First-principles data

We ran HSE on CaAg2S2 [I4_1/amd] and found that its theoretical electronic band gap is 2.74 eV.
We ran r2SCAN+D4 on BeZn2S3 [P3m1] (at p = 1 GPa) and found that its theoretical direct band gap is 3.505 eV.
We ran BEEF-vdW on MgO [R3m] and found that its formation energy per atom is -2.74 eV per atom. As measured, MgO (Fm-3m) has a formation enthalpy of -601.7 kJ/mol, or -3.1181 eV/atom (298 K, coarse-crystalline).
We ran GGA-PBEsol on Sr2Pt3Ge [R-3m] and found that its atomic volume is 19.5 Å³/atom.